DFT results

r2SCAN with HSE06 band edges gives a HfSi<sub>2</sub> contact to Si(111), with segregated In (remark: this method failed its lab check) an electron injection barrier of 0.48 eV and a hole injection barrier of 0.64 eV. r2SCAN with HSE06 band edges gives a ZrNi<sub>3</sub> contact to SiGe(110) (remark: this method failed its lab check) an electron injection barrier of 0.50 eV and a hole injection barrier of 0.54 eV. r2SCAN with hybrid band edges gives the a-Si<sub>0.7</sub>Al<sub>0.3</sub>O<sub>1.85</sub>/4H-SiC heterojunction (remark: a learned potential made the glass; this method failed a lab check: barrier for electrons) a CBO (Si<sub>0.7</sub>Al<sub>0.3</sub>O<sub>1.85</sub> − 4H-SiC) of 2.415 eV. r2SCAN+rVV10 with HSE06 band edges predicts that Fm-3m NiSi2(110) on Pn-3m SiC2N4(110) (remark: this method failed a lab check: a barrier's change between two metals on one substrate) has an electron injection barrier of 2.76 eV and a hole injection barrier of 2.80 eV. r2SCAN with hybrid band edges gives amorphous Zn0.9Y0.1O1.05 on InAlAs2 (remark: a learned potential made the glass; this method failed its lab check) a CBO (Zn<sub>0.9</sub>Y<sub>0.1</sub>O<sub>1.05</sub> − InAlAs<sub>2</sub>) of -0.605 eV and a VBO (InAlAs<sub>2</sub> − Zn<sub>0.9</sub>Y<sub>0.1</sub>O<sub>1.05</sub>) of 2.457 eV. r2SCAN+rVV10 with HSE06 band edges predicts that orthorhombic NiGe(011) on top of orthorhombic MgGeN<sub>2</sub>(100) (remark: this method failed a lab check: a barrier's change between two metals on one substrate) has an electron injection barrier of 1.67 eV and a hole injection barrier of 2.49 eV. r2SCAN with HSE06 band edges predicts that an Yb<sub>3</sub>Si<sub>5</sub> contact to AlN(000-1) (remark: this method failed its lab check) has an electron injection barrier of 2.54 eV and a hole injection barrier of 3.07 eV. r2SCAN+rVV10 with HSE06 band edges gives R-3m PdCoO2(0001) on Fmmm Cs2P3(001) (remark: this method failed a lab check: a barrier's change between two metals on one substrate) an electron injection barrier of 1.32 eV and a hole injection barrier of 0.07 eV. r2SCAN with HSE06 band edges gives a Ta contact to GaN(10-10) (remark: this method failed its lab check) an electron injection barrier of 0.59 eV and a hole injection barrier of 2.56 eV. r2SCAN with HSE06 band edges predicts that a Sb contact to AlGaN<sub>2</sub>(000-1) (remark: this method failed its lab check) has an electron injection barrier of 1.56 eV and a hole injection barrier of 2.62 eV. r2SCAN+rVV10 with HSE06 band edges gives Al(001) deposited on ZrSiO<sub>4</sub>(101) an electron injection barrier of 1.73 eV. r2SCAN with HSE06 band edges gives a HfSi<sub>2</sub> contact to c-BN(110) (remark: this method failed its lab check) an electron injection barrier of 2.63 eV and a hole injection barrier of 3.15 eV. r2SCAN+rVV10 with HSE06 band edges gives fcc Ni(100) on top of tetragonal Si<sub>3</sub>Ge(110) [diamond structure (100)] (remark: this method failed a lab check: a barrier's change between two metals on one substrate) an electron injection barrier of 0.50 eV and a hole injection barrier of 0.33 eV. r2SCAN+rVV10 with HSE06 band edges gives cubic HfN(100) on top of HfO<sub>2</sub>(010) [Pbca] (remark: this method failed a lab check: a barrier's change between two metals on one substrate) an electron injection barrier of 1.14 eV and a hole injection barrier of 4.87 eV. r2SCAN+rVV10 with HSE06 band edges predicts that the HfN(100)/monolayer GaTe junction (remark: this method failed a lab check: a barrier's change between two contacts, against spectra) has an electron injection barrier of 0.387 eV and a hole injection barrier of 1.736 eV. r2SCAN with hybrid band edges gives the a-Hf<sub>0.6</sub>Mg<sub>0.4</sub>O<sub>1.37</sub>N<sub>0.15</sub>/4H-SiC heterojunction (remark: a learned potential made the glass; this method failed a lab check: barrier for electrons) a CBO (Hf<sub>0.6</sub>Mg<sub>0.4</sub>O<sub>1.37</sub>N<sub>0.15</sub> − 4H-SiC) of 0.706 eV. r2SCAN with hybrid band edges predicts that the a-Ta<sub>0.7</sub>Y<sub>0.3</sub>O<sub>2.2</sub>/Ge heterojunction (remark: a learned potential made the glass; this method failed its lab check) has a CBO (Ta<sub>0.7</sub>Y<sub>0.3</sub>O<sub>2.2</sub> − Ge) of 1.886 eV and a VBO (Ge − Ta<sub>0.7</sub>Y<sub>0.3</sub>O<sub>2.2</sub>) of 3.35 eV. r2SCAN+rVV10 with HSE06 band edges gives P63/mmc Ti(10-11) on I-42d AgInSe2(103) (remark: this method failed a lab check: a barrier's change between two metals on one substrate) an electron injection barrier of 0.00 eV and a hole injection barrier of 0.89 eV. r2SCAN+rVV10 with HSE06 band edges gives Cr(110) deposited on K-ended KMgF<sub>3</sub>(001) an electron injection barrier of 4.09 eV. r2SCAN with HSE06 band edges gives a Gd<sub>3</sub>Si<sub>5</sub> contact to GaN(0001) (remark: this method failed its lab check; 4f levels left out) an electron injection barrier of 0.67 eV and a hole injection barrier of 2.48 eV. r2SCAN with HSE06 band edges gives a Sm contact to ZnSe(110) (remark: this method failed a lab check: a barrier's change between two contacts on one III–V crystal; this method failed a lab check: a barrier's change between two nitrides or other such compounds on Si or Ge; 4f levels left out) an electron injection barrier of 0.28 eV and a hole injection barrier of 2.01 eV. r2SCAN+rVV10 with HSE06 band edges predicts that monolayer MoSe2 on Al(110) (remark: this method failed a lab check: a barrier's change between two contacts, against spectra) has an electron injection barrier of 0.553 eV and a hole injection barrier of 1.252 eV. r2SCAN with HSE06 band edges gives a Ni<sub>2</sub>Si contact to GaAs(100) (remark: this method failed a lab check: a barrier's change between two contacts on one III–V crystal; this method failed a lab check: a barrier's change between two nitrides or other such compounds on Si or Ge) an electron injection barrier of 0.70 eV and a hole injection barrier of 0.52 eV. r2SCAN+rVV10 with HSE06 band edges predicts that Ru(0001) on YF3(001) (β-YF3 structure) has an electron injection barrier of 4.21 eV. r2SCAN+rVV10 with HSE06 band edges predicts that Hf(0001) deposited on CaF<sub>2</sub>(110) has an electron injection barrier of 2.84 eV. r2SCAN+rVV10 with HSE06 band edges predicts that NiAl(110) deposited on K-ended KMgF<sub>3</sub>(001) (remark: the interface didn't stay intact) has an electron injection barrier of 3.85 eV. r2SCAN+rVV10 with HSE06 band edges gives Imm2 Cu2GeTe3(121) on P42/mnm SnO2(101) (remark: this method failed a lab check: a barrier's change between two metals on one substrate) an electron injection barrier of -0.12 eV and a hole injection barrier of 2.98 eV. r2SCAN with HSE06 band edges gives a PtSi contact to ZnSe(110) (remark: this method failed a lab check: a barrier's change between two contacts on one III–V crystal; this method failed a lab check: a barrier's change between two nitrides or other such compounds on Si or Ge) an electron injection barrier of 1.18 eV and a hole injection barrier of 1.11 eV. r2SCAN+rVV10 with HSE06 band edges predicts that cubic VN(100) on top of cubic AlAs(100) (remark: this method failed a lab check: a barrier's change between two metals on one substrate) has an electron injection barrier of 1.17 eV and a hole injection barrier of 0.81 eV. r2SCAN+rVV10 with HSE06 band edges gives Os(0001) deposited on quartz-type SiO<sub>2</sub>(0001) an electron injection barrier of 3.26 eV. r2SCAN+rVV10 with HSE06 band edges predicts that Sb(0001) deposited on B<sub>2</sub>O<sub>3</sub>(01−11) has an electron injection barrier of 3.31 eV. r2SCAN with HSE06 band edges gives Ca on c-BN(001) (remark: this method failed its lab check) an electron injection barrier of 3.79 eV and a hole injection barrier of 2.00 eV.